* Mg2ZnO3 in P-6m2: DFT-HSE06 calculated band gap 3.5 eV
* W4C3 in Cmmm: DFT-PBEsol calculated band gap 0.0 eV
* In2Al3N5 in R3m, -1% biaxial strain in the (0001) plane: DFT-PBEsol calculated band gap 0.9 eV
* Pt<sub>4</sub>Pd<sub>3</sub>Si in #139, [110]–[001] shear strain: +3.38%: HSEsol calculated band gap 0.0 eV
* In<sub>5</sub>GaAs<sub>2</sub>Sb<sub>4</sub> in #8: HISS+SOC calculated band gap 0.2 eV
* cadmium silicon phosphide chalcopyrite, biaxial ε<sub>∥</sub> = +2%, (100) plane: DFT-HSE06 calculated band gap 2.2 eV; vs experiment: unstrained CdSiP2 (chalcopyrite, I-42d): band gap 2.2 eV (298 K)
* Ba4SrTe5 in R-3m, +3.6% uniaxial strain along [0001]: DFT-HSE06 calculated band gap 2.3 eV
* Nb<sub>2</sub>W<sub>3</sub>Mo<sub>4</sub> in #164, +1% biaxial (0001) strain at constant perpendicular cell length: HISS calculated band gap 0.0 eV
* Cs2KAt3 in P-3m1, on the lattice of Rb2KAt3: DFT-HSE06 calculated band gap 4.1 eV
* CdZn<sub>3</sub>S<sub>3</sub>Se in #160, using the MgZn<sub>3</sub>S<sub>3</sub>Se cell parameters: RS-DDH calculated band gap 2.6 eV
* Ti<sub>3</sub>Si<sub>5</sub>C<sub>8</sub> in #156: AK13 calculated band gap 1.1 eV
* Cu2ZnSnS4 in I-42m, +0.75% uniaxial strain along [100]: r2SCAN+D3(BJ)-ATM calculated band gap 0.4 eV